According to DFT (r2SCAN), TiTaIn2(110) surface in No. 123 (8.3 Å film) has a mean distance to the nearest neighbour of 2.907 Å, a distance between the film's outermost nuclei of 6.660 Å and a shortest distance between two atoms of 2.790 Å.